Computed values

Al4HfTiO10 [Amm2], -2.4% biaxial strain in the (001) plane
functional: r2SCAN meta-GGA
calculated E$_g$^dir: 3.759 eV

ScInN2 [P4/mmm], +3% uniaxial strain along [001]
functional: PBE+D3(BJ)-ATM
strain energy: 7.110 meV atom⁻¹
tension-positive uniaxial stress: 6.047 GPa

HfReS2Se2, sheet
functional: DFT (PBEsol)
average nearest-neighbour interatomic distance: 2.450 Å
thickness excluding van der Waals radii: 3.306 Å
cell parameter a: 3.318 Å
b: 5.824 Å
average nearest-neighbor distance at the 6-coordinate Hf site: 2.569 Å

CsW2Se6 [Fd-3m]
functional: DFT-LDA
remark: doubtful
N(E) within ~0.4 eV of E$_F$: 0.655 states/eV per atom

Cd1 Hg2 S6 Zn3 [Cm, no. 8]
functional: SevenNet-l3i5+D3(BJ) (machine-learned potential)
formation energy from the elements: -0.60 eV/atom

ThCoSn4 [Cmcm]
functional: PET-OMat-S (machine-learned potential)
remark: doubtful: it relaxed to a cell whose proportions differ from the given one's by over 8%; without LO-TO splitting
highest optical phonon frequency at Γ: 219 cm^-1

NiAg2Al3 [P4/mmm], -0.75% biaxial strain in the (001) plane
functional: PET-OMat-S (machine-learned potential)
volume: 15.1 Å3/atom

As1 Ga2 Sb1 [P3m1, no. 156]
functional: HSEsol
calculated E$_{gap}$: 0.00 eV
experimental value: GaAs0.5Sb0.5 (alloy, F-43m): band gap 0.81 eV